RuNiCrMo (Pmmm)
functional: DFT-r2SCAN
imaginary dielectric function ε<sub>2</sub> (interband only) at 3 eV: 28
imaginary dielectric function ε<sub>2</sub> (interband only) at 5 eV: 9.7

LuMn6Ge6 (P6/mmm)
functional: DFT-r2SCAN
imaginary dielectric function ε<sub>2</sub> (interband only) at 0.5 eV: 58
imaginary dielectric function ε<sub>2</sub> (interband only) at 0.75 eV: 33
imaginary dielectric function ε<sub>2</sub> (interband only) at 1 eV: 32
imaginary dielectric function ε<sub>2</sub> (interband only) at 1.25 eV: 30
imaginary dielectric function ε<sub>2</sub> (interband only) at 1.5 eV: 28
imaginary dielectric function ε<sub>2</sub> (interband only) at 2 eV: 25

Y8RhGa2 (C2/m)
functional: DFT-r2SCAN
imaginary dielectric function ε<sub>2</sub> (interband only) at 3 eV: 11
imaginary dielectric function ε<sub>2</sub> (interband only) at 5 eV: 5.5

AuAg<sub>3</sub>Sc<sub>4</sub> (P4/mmm)
functional: DFT-r2SCAN
imaginary dielectric function ε<sub>2</sub> (interband only) at 3 eV: 7.9
imaginary dielectric function ε<sub>2</sub> (interband only) at 5 eV: 6.5

La4AgC (C2/c)
functional: DFT-r2SCAN
imaginary dielectric function ε<sub>2</sub> (interband only) at 3 eV: 9.4
imaginary dielectric function ε<sub>2</sub> (interband only) at 5 eV: 4.6

GaMn<sub>2</sub>Ti<sub>3</sub> (P4/mmm)
functional: DFT-r2SCAN
imaginary dielectric function ε<sub>2</sub> (interband only) at 3 eV: 27
imaginary dielectric function ε<sub>2</sub> (interband only) at 5 eV: 10

Sc<sub>5</sub>S<sub>7</sub> (C2/m)
functional: DFT-r2SCAN
imaginary dielectric function ε<sub>2</sub> (interband only) at 0.5 eV: 5.2
imaginary dielectric function ε<sub>2</sub> (interband only) at 0.75 eV: 6.1
imaginary dielectric function ε<sub>2</sub> (interband only) at 1 eV: 4.6
imaginary dielectric function ε<sub>2</sub> (interband only) at 1.25 eV: 3.4
imaginary dielectric function ε<sub>2</sub> (interband only) at 1.5 eV: 2.0
imaginary dielectric function ε<sub>2</sub> (interband only) at 2 eV: 0.67

Ag<sub>2</sub>BaSi<sub>2</sub> (P4/nmm)
functional: DFT-r2SCAN
imaginary dielectric function ε<sub>2</sub> (interband only) at 0.5 eV: 52
imaginary dielectric function ε<sub>2</sub> (interband only) at 0.75 eV: 27
imaginary dielectric function ε<sub>2</sub> (interband only) at 1 eV: 24
imaginary dielectric function ε<sub>2</sub> (interband only) at 1.25 eV: 18
imaginary dielectric function ε<sub>2</sub> (interband only) at 1.5 eV: 15
imaginary dielectric function ε<sub>2</sub> (interband only) at 2 eV: 8.7

PdNiSrAs<sub>2</sub> (P4/nmm)
functional: DFT-r2SCAN
imaginary dielectric function ε<sub>2</sub> (interband only) at 0.5 eV: 75
imaginary dielectric function ε<sub>2</sub> (interband only) at 0.75 eV: 41
imaginary dielectric function ε<sub>2</sub> (interband only) at 1 eV: 36
imaginary dielectric function ε<sub>2</sub> (interband only) at 1.25 eV: 17
imaginary dielectric function ε<sub>2</sub> (interband only) at 1.5 eV: 11
imaginary dielectric function ε<sub>2</sub> (interband only) at 2 eV: 6.8

Ni2PdSi2 (C2/m)
functional: DFT-r2SCAN
imaginary dielectric function ε<sub>2</sub> (interband only) at 0.5 eV: 43
imaginary dielectric function ε<sub>2</sub> (interband only) at 0.75 eV: 42
imaginary dielectric function ε<sub>2</sub> (interband only) at 1 eV: 41
imaginary dielectric function ε<sub>2</sub> (interband only) at 1.25 eV: 29
imaginary dielectric function ε<sub>2</sub> (interband only) at 1.5 eV: 22
imaginary dielectric function ε<sub>2</sub> (interband only) at 2 eV: 20

Ca4Ga2Sn5 (P2/m)
functional: DFT-r2SCAN
imaginary dielectric function ε<sub>2</sub> (interband only) at 0.5 eV: 84
imaginary dielectric function ε<sub>2</sub> (interband only) at 0.75 eV: 58
imaginary dielectric function ε<sub>2</sub> (interband only) at 1 eV: 51
imaginary dielectric function ε<sub>2</sub> (interband only) at 1.25 eV: 37
imaginary dielectric function ε<sub>2</sub> (interband only) at 1.5 eV: 30
imaginary dielectric function ε<sub>2</sub> (interband only) at 2 eV: 18

AlInZr (I4<sub>1</sub>/amd)
functional: DFT-r2SCAN
imaginary dielectric function ε<sub>2</sub> (interband only) at 0.5 eV: 40
imaginary dielectric function ε<sub>2</sub> (interband only) at 0.75 eV: 40
imaginary dielectric function ε<sub>2</sub> (interband only) at 1 eV: 37
imaginary dielectric function ε<sub>2</sub> (interband only) at 1.25 eV: 25
imaginary dielectric function ε<sub>2</sub> (interband only) at 1.5 eV: 25
imaginary dielectric function ε<sub>2</sub> (interband only) at 2 eV: 20